{"compound": "ScBi7K16Cl40", "space_group": "Cm", "method": "HSEsol", "magnetization M [μB/atom]": 0.00}
{"compound": "CuVO7Se2", "space_group": "P21/c", "method": "r2SCAN+U+rVV10", "magnetization M [μB/atom]": 0.00}